Crystal  Space group  Functional  Result
LaScC2  P21/c  r²SCAN+rVV10  calculated electronic band gap 0.0 eV
trigonal intermetallic HfMoRu  P-3m1  r2SCAN meta-GGA  mass per unit volume 12.67 g/cm3; energy above the lowest-energy combination of other phases 247 meV atom⁻¹; atomisation energy per atom 6.43 eV per atom; density of states at the Fermi level 0.34 per eV per atom